Simulation summary

r²SCAN gives gallium-doped wurtzite Al<sub>0.75</sub>Sc<sub>0.25</sub>N (16.7% of cation sites) (relaxed lattice parameters and positions (zero stress), one Al<sub>28</sub>Sc<sub>12</sub>Ga<sub>8</sub>N<sub>48</sub> SQS, no configurational averaging) a lattice constant a of 3.231 Å and a lattice constant c of 5.065 Å.